Calculated properties

Formula & Case & Method & Remark & Result \\
\hline
In$_{2}$O$_{3}$ with an amorphous structure & In atom (neighbours O at 2.12, 2.15, 2.30, 2.33, 2.39 and 2.54 Å; H at 1.84 Å; nearest metal In at 3.14 Å; 1.84 Å from the defect) at an O vacancy holding two H (charge 0; as two H on metals; the missing O was bonded to 4 In; nearest metals In at 2.0 Å, In at 2.2 Å, In at 2.3 Å, In at 2.6 Å and In at 3.7 Å) & LAK on r2SCAN geometries & such values missed their lab check, which had only other elements; a learned potential made the glass & C_Q(¹¹⁵In) 228 MHz; EFG asymmetry parameter η 0.86 \\
gas-phase reaction MoOF4 + cyclo[OSiH2OSiH2] → MoO(OSiH2OSiH2F)F3 & second reactant: a molecular model of a siloxane ring of two Si; surface modeled: silica & ωB97X-D3(BJ) & the new group bends back onto the metal, which a surface may not allow & ΔS of reaction at 1 bar and 298 K -143.3 J/(mol K); ΔZPVE from reactants to products 5.2 kJ/mol \\
clean alpha-Al$_{2}$O$_{3}$ (0001) & ordered monolayer of the phosphonic acid C11H25O3P (R-PO(OH)2 → RPO3H* + H*, R = undecyl, H* on a surface anion), 5.11 molecules per nm², 1 per cell & rev-vdW-DF2 & not checked against measurements; protons moved, so the layer isn't quite the equation's product; includes a rearrangement of the surface & SAM formation energy per molecule vs the unfunctionalized surface and gas-phase precursor (negative if exothermic) -4.20 eV; ΔE$_{rxn}$ per unit area (vs uncoated surface + gas, negative if exothermic) -21.5 eV/nm² \\
model SiOCH surface (methylated a-SiO$_{2}$, 2.8 Si-CH$_{3}$ and 1.4 OH per nm²) bearing O-MoO$_{2}$Br* formed from O-H* and MoO$_{2}$Br$_{2}$ with release of HBr & reaction MoO2Br* + H2 → MoHOBr(OH)*, 1.45 nm² cell, gas at 10 Pa & transition-state theory on ωB97M-V//r2SCAN+rVV10 & not checked against measurements; one patch of a glass that a learned potential made; the product can fall back, so it assumes a further step that takes 1 s; the slab may have a lower form; with estimated vibrations & common logarithm of the net per-site reaction rate in s⁻¹ at 150 °C, competition from other reactions ignored -17.6; common logarithm of the net per-site reaction rate in s⁻¹ at 250 °C, competition from other reactions ignored -15.8; common logarithm of the net per-site reaction rate in s⁻¹ at 350 °C, competition from other reactions ignored -15.2; common logarithm of the net per-site reaction rate in s⁻¹ at 450 °C, competition from other reactions ignored -14.7 \\
dissociative ionization of gaseous MoOS into MoO + S⁺ + 2 e⁻ by electron impact & - & r2SCAN-D4//ωB97X-D3(BJ) & not checked against measurements & thermochemical threshold E$_{th}$(0 K) 15.29 eV \\
hydroxylated monoclinic HfO$_{2}$(-111) with terminal and bridging OH densities of 2.3 and 2.3 nm⁻² respectively & band of the skeletal bend at Si bonded to two C, N and O (mixed with the Hf-O stretch of O bonded to Hf and Si; the higher in wavenumber of 2 such; one mode per cell) at the reacting site after the step O-H* + SiMe2(NMe2)2 → O-SiMe2(NMe2)* + HNMe2, 1.3 nm² cell & DFT-PBEsol & such values missed their lab check in r2SCAN+rVV10; the product may have lower forms; less sure, as it couples to atoms that were held & wave number (harmonic) 473 cm^-1 \\
amorphous AlOF model & reaction Al(OCH3)2* + F* + CH3OH(g) → Al(OCH3)3* + HF(g) at a top Al atom (originally bonded to 4 F and 2 O), in a rebuilt form of the surface, 1.39 nm² cell & r2SCAN+rVV10 & not checked against measurements; one site of one small amorphous model & ligand uptake energy (negative = exothermic) 0.34 eV \\
CH3CH2CH adsorbed on Al-terminated γ-TiAl(110) & - & r2SCAN+rVV10//rev-vdW-DF2 & the same calculation in rev-vdW-DF2 missed its lab check; the slab's lower magnetic state isn't used & ΔE$_{form}$ (ref. CH$_{4}$(g) and H$_{2}$(g)) 2.05 eV \\
cyclo[CCCH$_{2}$CH$_{2}$CCCH$_{2}$CH](ads) → CCH$_{2}$CH$_{2}$CCCH$_{2}$CHC(ads) on Ru(0001) & - & rev-vdW-DF2 & this method missed its lab check & activation energy from the adsorbed reactant 0.44 eV \\
gas-phase reaction Te(NEtMe)2 + NH3 → Te(NH2)(NEtMe) + HNEtMe & - & transition-state theory on r2SCAN-D4//PBE0-D3(BJ) & not checked against measurements; the barrier from the reactants' complex may be much higher & base-10 logarithm of the per-molecule reaction rate in s⁻¹ at 200 °C and p(co-reactant) = 100 Pa -4.0; base-10 logarithm of the per-molecule reaction rate in s⁻¹ at 300 °C and p(co-reactant) = 100 Pa -2.9; base-10 logarithm of the per-molecule reaction rate in s⁻¹ at 400 °C and p(co-reactant) = 100 Pa -2.1 \\
amorphous Si$_{3}$N$_{4}$, surface groups: 4.3 NH$_{2}$/nm² + 4.3 NH/nm² & reaction Ru(tmm)(CO)3 → Ru(tmm)(CO)2* + CO (Ru(tmm)(CO)3 = tricarbonyl(trimethylenemethane)ruthenium) at a full inhibitor layer of pivalic acid (bound by tBuCOOH + NH2* → C5H9O2* + NH3; 3.4 per nm²), less one molecule per cell,, 1.16 nm² cell, gas at 10 Pa & transition-state theory on rev-vdW-DF2//r2SCAN+rVV10 & not checked against measurements; an unconfirmed saddle; its edge-sharing tetrahedra may be unusually reactive; one patch of a glass that a learned potential made; the slab has a lower form; with estimated vibrations & log10 of the rate constant from the adsorbed state in s⁻¹ at 250 °C -14.3 \\
amorphous In-Ga-Zn-O (In:Ga:Zn = 4:2:3) & In atom (bonded to 5 O; to 4 O without the defect; 3.15 Å from the defect) at interstitial H (charge -1; as H on metal; nearest metals In at 1.8 Å, In at 2.2 Å, Zn at 2.4 Å, In at 2.5 Å and In at 3.1 Å) & DFT (r2SCAN) & not checked against measurements; a learned potential made the glass; usually not the lowest form at this charge; without the cell's charged background, about 0.2 eV higher per unit of positive charge; with the core hole its sign may differ & initial-state contribution to the In 1s binding energy shift from the average over In atoms in the defect-free film -0.16 eV; ΔE$_{B}$(In 1s, initial state) with respect to the same site in the defect-free cell -0.26 eV \\
Si$_{32}$P$_{4}$O$_{74}$ supercell representing PSG with Si/P = 8 & one CO molecule, at one cell's bottleneck, centred 2.24 Å from the nearest atom of the undisturbed glass, closest contact C to O 2.58 Å & PBE0-D3(BJ) on r2SCAN+rVV10 geometries & not checked against measurements; the glass is a bond-switching model; what the saddle joins is unconfirmed; the top is approximate, as no saddle converged & energy barrier for permeation from the gas phase to the highest saddle point on the most favourable path through the glass 0.78 eV; activation energy for diffusion, from the most stable site to the top of the easiest path through the glass 1.03 eV \\
gas-phase oxidative addition Pt(CH3)2(cod) + Si2H6 → Pt(SiH3)2(CH3)2(cod) & cod: 1,5-cyclooctadiene & transition-state theory with Eckart tunneling on ωB97M-V//ωB97X-D3(BJ) & this method missed its lab check on rates; may be far slower at low pressure & log₁₀[k$_{∞}$(100 °C)/(cm³ molec⁻¹ s⁻¹)] -25.9; log₁₀[k$_{∞}$(200 °C)/(cm³ molec⁻¹ s⁻¹)] -23.8; log₁₀[k$_{∞}$(300 °C)/(cm³ molec⁻¹ s⁻¹)] -22.3; log₁₀[k$_{∞}$(400 °C)/(cm³ molec⁻¹ s⁻¹)] -21.3 \\
Si–H bond cleavage in the silicon cluster model SiH(SiH$_{3}$)$_{2}$-H by OH⁻ in aqueous solution & 1 further explicit water, etchant at 1 mol/L, associative path & B3LYP-D4/C-PCM & this method missed its lab check; with so few waters the separated reactants lie too high, so the etchant seems too reactive & free energy difference at 25 °C between the two points that fix the ωB97M-V barrier (upper minus lower) 61.5 kJ/mol \\
reaction between surface-bound IrCl₃ and SiH₃ yielding IrCl₂ and SiH₃Cl adsorbates on the Si-terminated (011) face of IrSi (axes chosen so that b < a < c) & - & harmonic transition-state theory on rev-vdW-DF2 & this method missed its lab check on barriers; a bond is so stretched that an adsorbate may be little more than its pieces; the path may rise further; the path may not begin at the reactant's pose; only an estimate, as no saddle converged & log10 of the forward rate constant in s⁻¹ at 200 °C, per site at unit coverages 7.3; log10 of the forward rate constant in s⁻¹ at 300 °C, per site at unit coverages 8.7; log10 of the forward rate constant in s⁻¹ at 400 °C, per site at unit coverages 9.7 \\